DFT (r2SCAN) gives SrPd₂SiAs (I4mm) an electron-phonon resistivity at 300 K of 26.8 μΩ-cm.
DFT (r2SCAN) predicts that Pd3Ni3Ge2Si (P-62m) has an electron-phonon resistivity at 300 K of 16.9 μΩ-cm.
DFT (r2SCAN) predicts that VB3 (C2/m) has an electron-phonon resistivity at 300 K of 14.3 μΩ-cm.
DFT (r2SCAN) predicts that ZrRh (Pnma) (at the lattice parameters of ZrAl) has an electron-phonon resistivity at 300 K of 50.5 μΩ-cm.
DFT-PBEsol predicts that C49 ZrSi₂ has an electron-phonon resistivity at 300 K of 15.7 μΩ-cm. Measurements on it find a resistivity of 35 μΩ cm.
DFT (r2SCAN) predicts that Au₆In (P4/mmm) (at the lattice parameters of Au₆Ag) has an electron-phonon resistivity at 300 K of 11.8 μΩ-cm.
DFT-PBEsol predicts that Sr4SbAs (P4/mmm) has an electron-phonon resistivity at 300 K of 26.7 μΩ-cm.
DFT (r2SCAN) gives IrAg₃ (Cmmm) (at the lattice parameters of IrRh₃) an electron-phonon resistivity at 300 K of 6.2 μΩ-cm.
DFT (r2SCAN) predicts that Mo5Al (Cmmm) (on the lattice of Nb5Al) has an electron-phonon resistivity at 300 K of 60.0 μΩ-cm.
DFT (r2SCAN) predicts that Hf₃Rh (Fm3̄m) (at the lattice parameters of Nb₃Rh) has an electron-phonon resistivity at 300 K of 24.4 μΩ-cm.
DFT (r2SCAN) predicts that Nb₄GePN₂ (P6̄m2) has an electron-phonon resistivity at 300 K of 49.1 μΩ-cm.
DFT (r2SCAN) gives Pt₅Ag₃ (R3̄m) an electron-phonon resistivity at 300 K of 8.0 μΩ-cm.
DFT (r2SCAN) gives fcc Ag (ε_biax = +1.5% in the (110) plane, all other strains zero) an electron-phonon resistivity at 300 K of 2.1 μΩ-cm. Experimentally, unstrained Ag (Fm-3m) has a resistivity of 1.62 μΩ cm (300 K, conductivity).
DFT (r2SCAN) gives Zr₄SnC₂As (P6̄m2) an electron-phonon resistivity at 300 K of 22.6 μΩ-cm.
DFT (r2SCAN) predicts that Ti₆ZnSn₂ (P6̄2m) has an electron-phonon resistivity at 300 K of 68.2 μΩ-cm.
DFT-PBEsol predicts that YGaAl2 (P4/mmm) has an electron-phonon resistivity at 300 K of 11.4 μΩ-cm.
DFT (r2SCAN) gives VMo (P4/nmm) an electron-phonon resistivity at 300 K of 7.0 μΩ-cm.
DFT (r2SCAN) gives Y3LiCu2 (P4/mmm) (on the lattice of Y3PdCu2) an electron-phonon resistivity at 300 K of 26.3 μΩ-cm.
DFT (r2SCAN) gives V₆RhNi (Pm3̄) an electron-phonon resistivity at 300 K of 73.8 μΩ-cm.
DFT-PBEsol gives Cu2Ge (P-62m) an electron-phonon resistivity at 300 K of 14.9 μΩ-cm.
DFT-PBEsol predicts that LiZn₃ (P6₃/mmc) has an electron-phonon resistivity at 300 K of 6.4 μΩ-cm.
DFT (r2SCAN) predicts that YNi4Si (Cmmm) has an electron-phonon resistivity at 300 K of 14.9 μΩ-cm.
DFT (r2SCAN) gives BeCu2 (I4/mmm) an electron-phonon resistivity at 300 K of 4.1 μΩ-cm.
DFT-PBEsol gives SrTiPd₂Al (I4̄m2) (at the lattice parameters of SrScPd₂Al) an electron-phonon resistivity at 300 K of 109.6 μΩ-cm.